Calculated properties

Ag3UBr2F6 (C2/m, #12) by r²SCAN+U => site moments (U) 0.88 μB
Ti2CoRh (P4/mmm, #123) by DFT (r2SCAN) => site moments (Co) 1.59 μB, site moments (Rh) 0.20 μB
SrScSn (P4/nmm, #129) by DFT (r2SCAN) => site moments (Sr) 0.07 μB, site moments (Sc) 0.51 μB, site moments (Sn) -0.05 μB
Rb2Pa2Te5 (Cmce, #64) by r²SCAN+rVV10 => site moments (Pa) 0.98 μB
Ba2MnV2O8(OH) (P21/m) by r²SCAN+U => site moments (Mn) 3.35 μB
KGaPaCl6 (P-31c, #163) by r²SCAN+rVV10 => site moments (Pa) 0.93 μB
Ga2UBr6 (P21/c, #14) by r²SCAN+U => site moments (U) 1.95 μB
KPbNpCl6 (P-31c) by r²SCAN+U => site moments (Np) 3.71 μB
Heusler Rh2MnPb by DFT (r2SCAN) => site moments (Rh) 0.49 μB, site moments (Mn) 4.08 μB
Sr6In2N (Fm-3m, #225) by DFT (r2SCAN) => site moments (Sr) 0.04 μB, site moments (In) 0.31 μB
Tl3Sc2VS6 (C2/m, #12) by DFT (r2SCAN) => site moments (V) 1.77 μB
RaPa2S5 (I4/mcm, #140) by r²SCAN+rVV10 => site moments (Pa) 0.78 μB